DFT results

FeRh$_{4}$ (I4/mmm, tetragonal), osmium-on-iron substitution, 1 out of 5
functional: r2SCAN
remark: not the ground state
lattice parameter a: 2.690 Å
c-axis lattice parameter: 18.74 Å
average bond length at the dopant site (12 nearest neighbors): 2.640 Å
lattice volume change on a per-atom basis: 0.320 %

ordered GaSe$_{0.75}$S$_{0.25}$ (C2/m, monoclinic)
functional: r2SCAN+D3(BJ)
lattice parameter a: 32.60 Å
lattice parameter b: 3.711 Å
c-axis lattice parameter: 6.422 Å

ordered Hf$_{0.6}$Ti$_{0.4}$Se$_{2}$, tantalum-on-hafnium substitution (site 2 of 2) in a sheet, 1 out of 6
functional: PBEsol
lattice parameter a: 3.587 Å
lattice parameter b: 15.62 Å
distance between the outermost atomic planes: 3.254 Å
average bond length at the dopant site (6 nearest neighbors): 2.586 Å
change in the in-plane area per atom: -1.678 %

TiCr2 (Fd-3m), Ga substituting for Ti, 1 in 8
functional: r2SCAN
lattice parameter a: 6.807 Å
average bond length at the dopant site (16 nearest neighbors): 2.849 Å
lattice volume change on a per-atom basis: -0.731 %

MgZnMo2O8 (P2), V substituting for Mo (site 1 of 2), 1 in 4
functional: r2SCAN
lattice parameter a: 4.641 Å
lattice parameter b: 5.705 Å
c-axis lattice parameter: 4.875 Å
average bond length at the dopant site (4 nearest neighbors): 1.788 Å
lattice volume change on a per-atom basis: -1.336 %

cristobalite-type GeO$_{2}$ (P4$_{1}$2$_{1}$2, tetragonal)
functional: HSE06
lattice parameter a: 5.095 Å
c-axis lattice parameter: 7.224 Å
expt.: a = 4.99, c = 7.06 Å (α-cristobalite type)

CrPt$_{5}$As (P4/mmm, tetragonal)
functional: PBEsol
lattice parameter a: 3.903 Å
c-axis lattice parameter: 7.097 Å

LaSc$_{3}$Zn$_{4}$ (P4/mmm, tetragonal), hafnium-on-scandium substitution (site 2 of 3), 1 out of 12
functional: r2SCAN
lattice parameter a: 4.861 Å
c-axis lattice parameter: 6.915 Å
average bond length at the dopant site (14 nearest neighbors): 3.232 Å
lattice volume change on a per-atom basis: -0.558 %

Zr$_{3}$Ti$_{2}$Pt$_{3}$ (P6$_{3}$/mcm, hexagonal)
functional: r2SCAN
lattice parameter a: 8.117 Å
c-axis lattice parameter: 5.155 Å

Li$_{2}$CaAg$_{2}$As$_{2}$ (R$\bar{3}$m, rhombohedral)
functional: r2SCAN
lattice parameter a: 4.447 Å
c-axis lattice parameter: 23.05 Å

In3GaTeSe3 (Cm)
functional: r2SCAN+D3(BJ)
lattice parameter a: 6.985 Å
lattice parameter b: 4.033 Å
c-axis lattice parameter: 33.92 Å

Y2IrRh (P4/mmm)
functional: r2SCAN
lattice parameter a: 4.828 Å
c-axis lattice parameter: 3.420 Å

WMoS2Se2 (Pmn21), Sc substituting for W, 1 in 4
functional: r2SCAN+rVV10
lattice parameter a: 3.290 Å
lattice parameter b: 12.79 Å
c-axis lattice parameter: 5.688 Å
average bond length at the dopant site (6 nearest neighbors): 2.553 Å
lattice volume change on a per-atom basis: 2.129 %

Hf2RuRh (Fm-3m)
functional: r2SCAN
lattice parameter a: 6.480 Å

Sc$_{3}$Rh$_{4}$Ga (R$\bar{3}$m, rhombohedral), platinum-on-rhodium substitution (8-fold site), 1 out of 16
functional: r2SCAN
lattice parameter a: 4.461 Å
c-axis lattice parameter: 21.91 Å
average bond length at the dopant site (8 nearest neighbors): 2.738 Å
lattice volume change on a per-atom basis: 0.483 %

Co$_{8}$PdS$_{8}$ (I4/mmm, tetragonal)
functional: r2SCAN
lattice parameter a: 7.001 Å
c-axis lattice parameter: 9.901 Å

HoNi4Au (F-43m), Fe substituting for Ni, 25% Fe
functional: PBEsol
lattice parameter a: 6.898 Å
average bond length at the dopant site (6 nearest neighbors): 2.418 Å

Zr$_{2}$Ge (I4/mcm, tetragonal)
functional: r2SCAN
lattice parameter a: 6.675 Å
c-axis lattice parameter: 5.393 Å
density: 7.051 g cm⁻³
average nearest-neighbor distance: 2.805 Å
minimum atomic pair distance r$_{min}$: 2.696 Å

Ag8Cu, (100) film, about 9 Å thick ({731} on the underlying cubic axes)
functional: PBEsol
lattice parameter a: 4.925 Å
lattice parameter b: 6.313 Å
average nearest-neighbor distance: 2.725 Å
distance between the outermost atomic planes: 8.529 Å

Hf$_{20}$Pd$_{11}$Pt (I4/mmm, tetragonal)
functional: r2SCAN
lattice parameter a: 6.537 Å
c-axis lattice parameter: 28.58 Å

BaPtGe (P2$_{1}$3, cubic), potassium-on-barium substitution, 25% K-doped
functional: r2SCAN
lattice parameter a: 6.780 Å
average bond length at the dopant site (20 nearest neighbors): 3.801 Å
lattice volume change on a per-atom basis: -0.466 %

PbTe3 (P4/nmm)
functional: r2SCAN
remark: doubtful: the k-mesh, or the interpolation on it, may be too coarse
lattice parameter a: 4.497 Å
c-axis lattice parameter: 13.33 Å

Ni$_{7}$Si (Fm$\bar{3}$m, cubic)
functional: PBEsol
lattice parameter a: 6.923 Å

Ca$_{3}$Co$_{4}$Si$_{4}$ (I$\bar{4}$2m, tetragonal), gallium-on-silicon substitution, 1 out of 12
functional: r2SCAN
lattice parameter a: 7.102 Å
c-axis lattice parameter: 7.103 Å
average bond length at the dopant site (4 nearest neighbors): 2.413 Å
lattice volume change on a per-atom basis: 0.748 %